Calculated properties

## hexagonal YPdAl (P-62m)
PBEsol results
magnetic moment per atom: 0.0 μ_B/atom

## Ca<sub>2</sub>BiH (R-3m, No. 166)
r²SCAN results
magnetic moment per atom: 0.0 μ_B/atom

## Heusler Co<sub>2</sub>NbSn
r²SCAN results
magnetic moment per atom: 0.7 μ_B/atom
observed: saturation moment per atom 0.13 μB (L2_1)

## NH4Se2Br3 (P-1)
r2SCAN+D4 results
magnetic moment per atom: 0.0 μ_B/atom

## NiVO(OH)<sub>4</sub>·H<sub>2</sub>O (P1, No. 1)
PBEsol results
magnetic moment per atom: 0.0 μ_B/atom

## double perovskite La<sub>2</sub>MgMnO<sub>6</sub>
r2SCAN+U results
magnetic moment per atom: 0.0 μ_B/atom

## PrCo₃B₂ (P6/mmm)
PBE results
remark: 4f moments left out
magnetic moment per atom: 0.0 μ_B/atom

## LiClO4 (Pnma)
r2SCAN0 results
magnetic moment per atom: 0.0 μ_B/atom

## PtGeSe (Pca21)
PBE results
magnetic moment per atom: 0.0 μ_B/atom

## CaLaIr<sub>3</sub>Al (P-6m2, No. 187)
r²SCAN results
magnetic moment per atom: 0.0 μ_B/atom

## KB<sub>5</sub>C (Ima2, No. 46)
PBE results
magnetic moment per atom: 0.0 μ_B/atom

## FeRuF<sub>8</sub> (C2/m, No. 12)
r2SCAN+U results
magnetic moment per atom: 0.0 μ_B/atom

## CaMnTc₂O₆ (P2₁/m)
r2SCAN+U results
magnetic moment per atom: 0.0 μ_B/atom

## ordered Cs<sub>1.5</sub>Na<sub>0.5</sub>Pb<sub>4</sub>O<sub>9</sub> (C2/m, No. 12)
r2SCAN+rVV10 results
magnetic moment per atom: 0.0 μ_B/atom

## NaPt<sub>2</sub>P (P4/nmm, No. 129)
r²SCAN results
magnetic moment per atom: 0.0 μ_B/atom

## Mo6Mn6P7 (P-6)
r²SCAN results
magnetic moment per atom: 0.1 μ_B/atom

## Cu<sub>6</sub>NiS<sub>7</sub> (R3, No. 146)
r²SCAN results
magnetic moment per atom: 0.1 μ_B/atom

## Li<sub>2</sub>ZrF<sub>6</sub> (P-31m, No. 162)
PBE results
magnetic moment per atom: 0.0 μ_B/atom

## NaFe<sub>3</sub>O<sub>5</sub> (C2/m, No. 12)
r2SCAN+rVV10 results
magnetic moment per atom: 0.0 μ_B/atom

## LiCa3Sn2 (Pmc21)
PBE results
magnetic moment per atom: 0.0 μ_B/atom

## BaZn2As2 (P4/mmm)
r2SCAN+rVV10 results
magnetic moment per atom: 0.0 μ_B/atom

## LiBaTe2 (P4/nmm)
PBE results
magnetic moment per atom: 0.0 μ_B/atom

## K2NaYF6 (Fm-3m)
r²SCAN results
magnetic moment per atom: 0.0 μ_B/atom

## MgGe(BO<sub>3</sub>)<sub>2</sub> (P-31c, No. 163)
r²SCAN results
magnetic moment per atom: 0.0 μ_B/atom